Simulation summary

[r2SCAN] PtAl (C2/m): λ_ep = 0.251, mean free path l_e of conduction electrons at 300 K = 20.85 nm
[PET-OMat-S+D3(BJ) (machine-learned potential)] InGaP₂ (P3m1), under 1.5 GPa: orientation-averaged phonon thermal conductivity at 300 K = 36.96 W/(m K), lattice thermal conductivity perpendicular to the c axis at 300 K = 38.95 W/(m K), c-axis κ_lat at 300 K = 32.98 W/(m K), isotopically pure lattice thermal conductivity κ_pure at 300 K, averaged over x, y and z = 38.08 W/(m K)
[MACE-MPA-0+D3(BJ) (machine-learned potential)] Ba2HgO2Cl2 (C2/m) (remark: without LO-TO splitting): highest optical phonon frequency at Γ = 561 cm-1
[PBEsol+SOC] Lu₂CoNi₃ (R3̄m): density of electronic states g(E) within roughly 0.2 eV on either side of the Fermi level = 1.037 states/eV per atom, largest on-site spin moment = 0.556 μB, largest absolute orbital contribution to an atom's magnetic moment = 0.055 μB
[HSE06+D3] InSiTe₃ (P3̄1m): softest optical mode frequency at q = 0 (negative if unstable) = 33.01 cm-1
[PET-MAD-S 1.6+D3(BJ) (machine-learned potential)] AlGa₃S₄F₄ (P3m1): bulk modulus B_0 = 38 GPa
[optB88-vdW] AgInSnTe4 (I-4) (remark: doubtful: it includes the strain energy of another functional's geometry): E_f = -0.18 eV/atom
[PBEsol] GeBiF₅ (C2/c): bulk modulus B_0 = 23 GPa
[r2SCAN] Y₃AgAl₃Ge₂ (P6̄2m): density of electronic states g(E) within roughly 0.2 eV on either side of the Fermi level = 0.413 states/eV per atom
[PBEsol] BaPd₂Sn₂ (C2/m): mean atomic volume = 24.5 Å^3/atom
[PET-OMat-S (machine-learned potential)] Mo₂WB₆ (R3̄m): E_f = -0.23 eV/atom
[MS2] ThCr2Si2-type SrRh₂As₂, uniaxial [001] strain of +2.4%: density of electronic states g(E) within roughly 0.2 eV on either side of the Fermi level = 0.426 states/eV per atom, energy relative to the unstrained structure = 2.521 meV per atom, uniaxial stress (+ tensile, − compressive) = 1.609 GPa
[HSEsol] Ga2AlN2P (P3m1), +2% biaxial strain in the (11-20) plane, other dimensions held: density of electronic states g(E) within roughly 0.2 eV on either side of the Fermi level = 0.047 states/eV per atom
[HSE06] Rb₂NaAuO (P4/mmm): density ρ = 4.599 g/cm^3, mean nearest-neighbour (NN) spacing = 2.768 Å, cell parameter a = 5.731 Å, cell parameter along the c axis = 4.473 Å, ⟨d_NN⟩ (Rb site, 2-fold coordination) = 2.865 Å
[LDA] delta′-NbN, +1.6% [0001] uniaxial strain, lateral dimensions fixed: calculated E_g = 0.00 eV; vs measured: unstrained NbN (δ, cubic, Fm-3m): band gap 0 eV (a metal, no gap)
[PBEsol] CdIn₂SnO₆ (R3), +3% [11̄00] uniaxial strain, lateral dimensions fixed (remark: without LO-TO splitting): highest optical phonon frequency at Γ = 571 cm-1
[PET-OMat-S+D3(BJ) (machine-learned potential)] Zn2SiO4-III (Pnma), +1.5% shear strain between [001] and [010]: energy relative to the unstrained structure = 0.328 meV per atom, shear stress τ = 0.549 GPa
[HSE06] Zn3Pt6CoNi2 (C2/m): density of electronic states g(E) within roughly 0.4 eV on either side of the Fermi level = 0.257 states/eV per atom, spin polarisation of the electronic states near the Fermi level = -15.56 %, largest on-site spin moment = 2.576 μB
[PBEsol] Mg₃Se₂Te (Imm2): softest optical mode frequency at q = 0 (negative if unstable) = 55.70 cm-1, mean clamped-ion dielectric constant = 5.122, directionally averaged long-wavelength refractive index = 2.263
[PBEsol] Li₂TlAsBr₆ (R3̄): Debye temperature from elastic constants = 152.4 K
[TM] trigonal AgC₂N₃ (P3₁21), strained +4.5% in shear between [0001] and [112̄0]: calculated E_g = 2.80 eV
[PET-OMat-S (machine-learned potential)] Ti₆AuAs₂ (P6̄2m) (remark: without LO-TO splitting): highest optical phonon frequency at Γ = 283 cm-1
[PBEsol] In₅As₂Sb₃ (Imm2): softest optical mode frequency at q = 0 (negative if unstable) = 35.04 cm-1, orientation-averaged phonon thermal conductivity at 300 K = 8.908 W/(m K), isotopically pure lattice thermal conductivity κ_pure at 300 K, averaged over x, y and z = 8.926 W/(m K)
[WC] chalcopyrite AgAlTe₂: calculated smallest direct gap = 1.102 eV; vs measured: band gap 2.2 eV (chalcopyrite)